WC run on Mg2RhAu in Fm-3m, Mn(Rh) defect, 1-in-8 replacement finished: density of states within about 0.4 eV of the Fermi energy = 0.431 states/eV per atom, spin polarization around the Fermi energy = -5.82 %, total magnetic moment per cell = 4.026 μ_B, maximum site-projected spin moment = 3.857 μ_B
r2SCAN run on CoRu3Ag6Cu6 in Pm finished: density of states within about 0.4 eV of the Fermi energy = 0.537 states/eV per atom, spin polarization around the Fermi energy = -11.56 %, maximum site-projected spin moment = 2.052 μ_B
r2SCAN run on Ag9Zn2Al in P4/mmm, neutral Ag vacancy (site 3 of 4), 24-atom cell finished: density of states within about 0.4 eV of the Fermi energy = 0.282 states/eV per atom
r2SCAN run on Ti3NbGe8 in C222, Hf(Ti) defect (site 2 of 2), 1-in-6 replacement finished: density of states within about 0.4 eV of the Fermi energy = 0.306 states/eV per atom